Calculated properties

HSE06 on r2SCAN geometries predicts that an O atom (neighbours Ga at 1.86 Å (which has 4 O), Zn at 2.01 Å (4 O), Zn at 2.06 Å (4 O), In at 2.43 Å (4 O); 5.17 Å from the defect) at an O vacancy holding one H (charge 0; as H on metal; the missing O was bonded to 2 In and 2 Zn; nearest metals Zn at 1.7 Å, Zn at 1.8 Å, Ga at 2.7 Å, In at 2.7 Å and Ga at 3.3 Å) in amorphous InGaZnO4 (cooled at 270 K/ps) (remark: not checked against measurements; a learned potential made the glass; it may ionize in a larger cell; this form is never the stable one in HSE06) has a ¹⁷O Fermi contact term of -105 MHz, a smallest-magnitude principal component of the oxygen-17 hyperfine interaction of -93.0 MHz, a principal ¹⁷O hyperfine coupling constant of intermediate magnitude of -93.0 MHz and a largest-magnitude ¹⁷O A-tensor principal component of -129 MHz.